PBE0-D3(BJ)/SMD//B3LYP-D4 gives the scission of the germanium–oxygen bond in Ge(OH)$_{3}$-OSiH$_{3}$ (a molecular model for the oxide of SiGe) by HF in water (3 further explicit waters, etchant at 1 mol/L, associative path) (remark: this method missed its lab check) a relative Gibbs energy of the pre-reactive complex (25 °C, separated reactants as zero) of 18.1 kJ/mol, a Gibbs activation energy ΔG‡ of TS1 measured from the separate reactants (2 H transfers with formation of the Ge-F bond, 25 °C) of 34.8 kJ/mol, a ΔG for forming the first intermediate, an adduct, from the separate reactants at 25 °C of 20.5 kJ/mol, a relative Gibbs energy of the adduct INT2 (25 °C, separated reactants as zero) of 25.3 kJ/mol, a ΔG(separated reactants → Ge-O cleavage TS3) at 25 °C of 29.8 kJ/mol and a relative Gibbs energy of the post-reaction complex (25 °C, separated reactants as zero) of 19.3 kJ/mol.
LDA gives rutile-type TiO$_{2}$ ((001) film at 0% biaxial strain, space group P42/mnm) (remark: not checked against measurements) an elastic strain energy relative to the stress-free state of 0.0 meV per formula unit and an in-plane stress (σ$_{xx}$ + σ$_{yy}$)/2 (tensile positive) of 0.0 GPa.
r2SCAN on r2SCAN+rVV10 geometries predicts that a C atom (in C14H17Ru; bonded to 2 H and 2 C; one of 2 alike) of the adsorbed product of the step Ru(EtCp)2 → C14H17Ru* + H* (Ru(EtCp)2 dissociates at a C-H bond of an ethyl's CH3) on Ru(0001)-(2×2) with 0.25 ML of O in hcp sites (coverage 0.99 per nm²) (remark: the product may have lower forms) has a C Bader charge (ground state) of 0.02 e, a Bader charge of C with the core hole (hole charge included) of -1.08 e, a number of electrons gained by the adsorbate on core-hole formation from Bader analysis, which overestimates the charge transfer of 0.41 and a CLS_max − CLS_min for C 1s over like atoms (initial state) of 0.24 eV.
HSE06 on r2SCAN geometries gives an O atom (bonded to 3 Ga; 1.75 Å from the defect) at interstitial H (charge +1; as a hydroxyl; nearest metals Ga at 2.4 Å, Zn at 2.5 Å, Zn at 2.5 Å, Ga at 2.7 Å and Ga at 2.8 Å) in amorphous Ga-Zn oxide (Ga:Zn = 2:1) (remark: such values missed their lab check; a learned potential made the glass) a ¹⁷O quadrupolar coupling constant C_Q of 3.55 MHz.
CCSD(T)//ωB97X-D3(BJ) gives the gas-phase dissociative ionization e⁻ + MoO2(NMe2) → MoO2⁺ + NMe2 + 2 e⁻ (remark: not checked against measurements; some of this molecule's thresholds have a large triples correction) a reaction threshold energy from thermochemistry at 0 K of 12.49 eV.
RPBE on r2SCAN geometries gives Co migration by the vacancy mechanism in Ta in Im-3m (on Ta's site, paired with a vacancy of Ta) a magnetic moment of Co at the transition state of 1.14 μ_B.
r2SCAN-D4//ωB97X-D3(BJ) gives gaseous ZnMe2(PH3) (name: dimethyl(phosphine)zinc) (remark: not checked against measurements) an ionization energy without geometry relaxation of 8.66 eV and an adiabatic ionization energy of 7.72 eV.
ωB97M-V//PBE0-D3(BJ) gives the gas-phase reaction W(nPr)Cl5 → WCl5 + nPr (remark: spin-orbit coupling is treated only roughly) a BDE at 298 K of 89.3 kJ/mol, a Gibbs free energy of reaction at 298 K and 1 bar of 28 kJ/mol, a Gibbs free energy of reaction at 500 K and 1 bar of -12 kJ/mol and a Gibbs free energy of reaction at 700 K and 1 bar of -52 kJ/mol.